Computed values

When orthorhombic Au1 Ta3 (space group Cmmm, No. 65) (under an applied pressure of 8 GPa) is calculated with EAM (force field) (remark: doubtful: it relaxed to a cell whose proportions differ from the given one's by over 8%), the shear modulus (Hill average) is 46.98 GPa, the Young's modulus (Hill average) is 130.6 GPa, the Poisson's ratio (Hill average) is 0.390, the longitudinal speed of sound in a polycrystal is 3.840 km/s, the transverse speed of sound in a polycrystal is 1.633 km/s and the elastic Debye temperature is 211.9 K.

When orthorhombic ordered Sr2Cu3Al0.5Ga0.5 (space group Fmm2, No. 42) is calculated with DFT (r2SCAN), the volume is 23.2 Å³/atom.

When ScAl6GaN8 (space group P3m1) is calculated with SevenNet-0+D3(BJ) (machine-learned potential) (remark: without LO-TO splitting), the top optical phonon is 816 cm-1.

When cubic Bi1 O2 (space group Fm-3m, No. 225) is calculated with hybrid DFT (HSE06) (remark: doubtful: it includes the strain energy of another functional's geometry), the energy relative to the rutile structure is 148.9 meV/atom.

We ran DFT (r2SCAN) on rhombohedral Ag1 Au2 Ba4 Bi1 (space group R3m, No. 160) (R3m ordered phase, 75% dissimilar pairs) and found that its density of states within about 0.4 eV of the Fermi level is 0.570 states/eV per atom and its energy relative to the R-3m order is 1.289 meV/atom.

When orthorhombic Cr1 Hf2 N4 Ti1 (space group Pmm2, No. 25) is calculated with DFT (r2SCAN), the density of states within about 0.2 eV of the Fermi level is 0.356 states/eV per atom, the spin polarisation near the Fermi level is 0.64 % and the largest spin moment on one atom is 2.740 μB.

We ran GAM on orthorhombic Cd4 Hg2 S1 Se1 Te4 (space group C222, No. 21) (+1% (001) biaxial strain) and found that its volume is 35.8 Å³/atom.

We ran MS2 on tetragonal Al1 Ta2 V3 (space group P4/mmm, No. 123) (same cell size and shape as V3W2Al) and found that its density of states within about 0.2 eV of the Fermi level is 0.939 states/eV per atom.

We ran DFT (r2SCAN) on cubic B6 Y1 (space group Pm-3m, No. 221) and found that its lattice constant a is 4.090 Å, its density is 3.732 g/cm³, its mean distance to the nearest neighbour is 1.823 Å, its shortest distance from B to its first shell of neighbours is 1.626 Å and its longest distance from B to its first shell of neighbours is 1.742 Å. In experiments on it, a = 4.08 Å (CaB6 type) and the density is 3.72 g/cm³ (cubic).

We ran DFT (PBEsol) on tetragonal Cd1 Ga1 Mn2 (space group P4/mmm, No. 123) and found that its density of states within about 0.2 eV of the Fermi level is 0.613 states/eV per atom, its mean Fermi velocity is 3.670 10⁵ m/s, its spin polarisation near the Fermi level is -39.64 %, its largest spin moment on one atom is 2.841 μB, its magnetocrystalline anisotropy (positive for an easy axis) is 0.237 meV/atom and its magnetocrystalline anisotropy per volume (positive for an easy axis) is 2.617 MJ/m³.

When rhombohedral Hg2 Mg2 S5 Sn1 (space group R3m, No. 160) is calculated with DFT (PBEsol), the volume is 19.9 Å³/atom.

When triclinic C12H14MnN4O14 (space group P-1, No. 2) (under an applied pressure of 0.5 GPa) is calculated with PBE0-1/3, the net moment is 0.11 μB/atom.